Calculated properties

formula; symmetry; case; theory; remark; result
C3 Hf1 Ru9 Zr2; P-3m1; -; r2SCAN meta-GGA; -; "density of states N(E) averaged over approximately E_F ± 0.4 eV 0.306 states/eV per atom; mixing energy relative to HfRu3C and ZrRu3C in the Pm-3m structure 0.461 meV atom⁻¹"
Al2 Ni1 O4; I41/amd; Ag_Al defect, site fraction 1/8; HSE12s; -; "net spin magnetization integrated over the cell 10 μ_B; largest local magnetic moment (spin contribution) 1.780 μ_B"
N5 Sc1 Zr4; -; (110) slab, approximately 10 Å thick, {210} in cubic notation, with carbon replacing the outermost nitrogen; rev-vdW-DF2; -; computed band gap 0.0 eV
Mg3NiO4; Cmmm; -; DFT (PBEsol); -; incompressibility 171 GPa
Ga1 O4 Rh1(110) slab; I41md; d_slab = 11.2 Å; r2SCAN meta-GGA; -; surface energy per unit area 1.5 J m-2
Ca2 Cu3 Ga4 In1; P-4m2; Ge_In defect, site fraction 1/4; SevenNet-0 (machine-learned potential); -; substitution energy E_sub -0.2 eV
HfTaC2; R-3m; neutral C vacancy, 28-atom cell, from the pure elements; PET-OMat-S (machine-learned potential); -; defect formation energy 1.0 eV
RhSi3U2; P6/mmm; neutral Rh-on-U antisite (next to 12 Si), 36-atom cell, from the pure elements; DFT (PBEsol); -; defect formation energy 0.9 eV
Al1 Nb8; Fmmm; V_Al (q = 0) defect, 36-site supercell, μ_Al at the Al-rich limit; r2SCAN+SOC; doubtful: it includes the strain energy of another functional's geometry; defect formation energy 3.7 eV
Ag1 K1 P1 Rb1; P21/m; V_Ag (q = 0) defect, 32 atoms/cell; r2SCAN meta-GGA; -; largest atomic shift in the host crystal 0.138 angstrom
Ni1 Pt3 Ta1(001) slab; C2/c; d_slab = 4.4 Å; HSE06 hybrid DFT; -; computed band gap 0.0 eV
Pt7Ga2Sn; I4/mmm; -; DFT (PBEsol); -; "density of states N(E) averaged over approximately E_F ± 0.2 eV 0.325 states/eV per atom; G_VRH 61.81 GPa; polycrystalline Young's modulus (Hill) 168.7 GPa; C11 277.8 GPa; C12 171.0 GPa; C13 175.8 GPa"